First-principles data

| compound | symmetry | functional | ΔEf [eV/atom] |
|---|---|---|---|
| Ba₄SbN₄ | #5 | r²SCAN+rVV10 | -0.80 |